Simulation summary

rhombohedral CsRbSn2O3 (space group R-3m) (-1.6% biaxial strain in the (10-10) plane) was studied in LDA, where its lowest Γ-point phonon frequency excluding acoustic modes (imaginary reported as negative) equals 34.96 cm-1.
Within SevenNet-l3i5 (machine-learned potential), rhombohedral HfV2C2 (space group R-3m) is found to have a lowest Γ-point phonon frequency excluding acoustic modes (imaginary reported as negative) of 161.4 cm-1.
Within HSE06, rhombohedral ordered Cd0.2Zn0.8O (space group R3m) (+3% biaxial strain in the (0001) plane) is found to have a lowest Γ-point phonon frequency excluding acoustic modes (imaginary reported as negative) of 46.01 cm-1.
monoclinic Br2ICl (space group C2/m) (-1.5% biaxial strain in the (001) plane) was studied in HSE06+D3, where its lowest Γ-point phonon frequency excluding acoustic modes (imaginary reported as negative) equals -74.74 cm-1.